First-principles data

trigonal copper hafnium phosphide Cu₂HfP₂ (P-3m1) (-1% equibiaxial strain in (0001)) was studied in optB88-vdW, where its near-Fermi-level density of states (DOS, window half-width ≈ 0.2 eV) equals 0.131 states/eV per atom, its strain energy Es equals 2.562 meV/atom and its ⟨σ∥⟩ (tension positive) equals -2.608 GPa.

Within PET-OMat-S (machine-learned potential), monoclinic Ca₂Cr₂Cu₂S₅Te (Pm) is found to have a cell volume per atom of 19.5 Å3/atom.

Within PBEsol+DMFT, tetragonal molybdenum nickel arsenide MoNi₉As₂ (P4/mmm) (+1.2% equibiaxial strain in (110)) is found to have a largest long-lived d-shell local moment in the paramagnetic state of 0.298 Bohr magnetons, a highest instantaneous on-site magnetic moment of the d electrons of 1.802 Bohr magnetons and a quasiparticle mass enhancement factor m*/mb of 1.494.

Within PBEsol, rhombohedral cesium hexabromotantalate(V) (R-3) is found to have an enthalpy of formation of -1.33 eV atom⁻¹.

triclinic Ag₃BrCl₂Te₆ (P1) was studied in HSE06, where its near-Fermi-level density of states (DOS, window half-width ≈ 0.4 eV) equals 0.199 states/eV per atom.

Ru5Co2Ni5 (C2/m) was studied in r²SCAN, where its near-Fermi-level density of states (DOS, window half-width ≈ 0.4 eV) equals 1.169 states/eV per atom, its electron spin polarization in an energy window around EF equals -6.00 % and its largest atomic spin magnetic moment equals 1.869 Bohr magnetons.

Within HSE06, rhombohedral Al₄CCl₆O (R3m) is found to have a calculated direct gap Eg,dir of 3.369 eV.

Within PBEsol, orthorhombic FePt₆Pd intermetallic (Pmm2) (same cell size and shape as FeCo₆Pd) is found to have an average nearest-neighbor distance ⟨dNN⟩ of 2.439 Å and an average Pt-site bond length (12 nearest neighbors) of 2.517 Å.

Within r²SCAN, tetragonal Ag₂CuPS₄ (I-42m) is found to have an enthalpy of formation of -0.27 eV atom⁻¹.

orthorhombic Co₃Pd₄Ni intermetallic (Pmm2) (uniaxial ε_[010] = +1%, ε⊥ = 0) was studied in HSE06, where its calculated energy band gap equals 0.00 eV.

Within PBEsol, Fe13Ga3 (Amm2) (at 2.5 GPa) is found to have a near-Fermi-level density of states (DOS, window half-width ≈ 0.4 eV) of 0.906 states/eV per atom, an electron spin polarization in an energy window around EF of -16.38 % and a largest atomic spin magnetic moment of 2.329 Bohr magnetons.

tetragonal zinc vanadium selenide Zn₂VSe₄ (I-4) was studied in MACE-MPA-0 (machine-learned potential), where its B0 equals 30 GPa.